WC gives Ti3CoPd2Ge3 in Amm2 a N(E) within ~0.2 eV of EF of 0.824 states/eV per atom.